Crystal	Space group	Case	Method	Result
Cr2S2Se	-	sheet, two layers, parallel, S over Cr	LDA	magnetic moment 0.79 μB per atom
tungsten disulfide	-	sheet, two layers, turned 180°, S over W	rev-vdW-DF2	E_vac − E_CBM 4.14 eV
CuSr₂O₂Te	P4/mmm, no. 123	-	GGA-PBE	V/N 20.1 Å^3/atom
Mg₂PbHgSe₄	P3m1, no. 156	2 + 2 superlattice	r²SCAN	V/N 30.0 Å^3/atom
Zn₂AuPtY₂	P4mm, no. 99	1 + 1 superlattice	GGA-PBEsol	mass per unit volume 10.17 g/cc; mean NN distance 2.825 Å; average bond length from Pt to its 14 closest atoms 3.092 Å; average bond length from Au to its 14 closest atoms 3.128 Å
ZrSSe	-	sheet, two layers, turned 180°, Se over Zr	PBE+D3(BJ)	E_vac − E_CBM 5.23 eV
InTe	-	sheet, two layers, parallel, Te over Te	PBE+D3(BJ)	ionization energy 5.19 eV
lead(II) iodide	-	sheet, two layers, parallel, I over a deeper I	PBE+D3(BJ)	lattice parameter a 4.549 Å; mean NN distance 3.241 Å; geometric thickness (center to center of the outermost atoms) 10.81 Å; distance between the centres of the two layers 7.013 Å
rock-salt CaSe	Fm-3m	-	PBE+rVV10L	V/N 26.0 Å^3/atom
SnGe₃Te₄	Cm, no. 8	-	r²SCAN	heat of formation -0.08 eV/atom
SnZrSe₂S₂	Cmmm, no. 65	3 + 3 superlattice	PET-OMat-S (machine-learned potential)	heat of formation -0.75 eV/atom
NiPdGe₂	Pmn2₁, no. 31	-	SCAN	computed bandgap energy 0.00 eV
Zr₂SrBaO₆	P4/mmm, no. 123	-	r²SCAN	computed bandgap energy 3.72 eV
IrPtNi2GeSi3	Pm	1 + 1 superlattice	GGA-PBE	density of electronic states g(E) within roughly 0.4 eV on either side of the Fermi level 0.264 states/eV per atom
HfTiN2	C2/m	-	GGA-PBE	average bond length from N to its 6 closest atoms 2.208 Å
LaTeF	P6₃mc, no. 186	-	GGA-PBEsol	mean electronic dielectric constant ε∞ 6.549; direction-averaged n(0) 2.559